Simulation summary

r2SCAN meta-GGA predicts that W$_{2}$MnB$_{2}$ (tungsten manganese boride) (#127) has a largest atom-resolved magnetic moment of 2.43 Bohr magnetons, a spontaneous magnetization of 0.00 T, an absolute value of the spin polarization at E$_{F}$ of 0.00 % and an energy of the lowest non-ferromagnetic order relative to the ferromagnetic state of -38 meV per magnetic atom. r2SCAN meta-GGA predicts that rhenium(VI) oxide (#191) (remark: the magnetic order is undecided) has a largest atom-resolved magnetic moment of 0.15 Bohr magnetons, a spontaneous magnetization of 0.07 T, an absolute value of the spin polarization at E$_{F}$ of 67 % and an energy of the lowest non-ferromagnetic order relative to the ferromagnetic state of -1 meV per magnetic atom. r2SCAN meta-GGA gives hexagonal nickel monoselenide (#194) a largest atom-resolved magnetic moment of 1.15 Bohr magnetons, a spontaneous magnetization of 0.00 T and an energy of the lowest non-ferromagnetic order relative to the ferromagnetic state of -198 meV per magnetic atom. r2SCAN meta-GGA gives YBeB (yttrium beryllium boride) (#187) a largest atom-resolved magnetic moment of 0.11 Bohr magnetons, a spontaneous magnetization of 0.09 T, an absolute value of the spin polarization at E$_{F}$ of 34 % and an energy of the lowest non-ferromagnetic order relative to the ferromagnetic state of 39 meV per magnetic atom.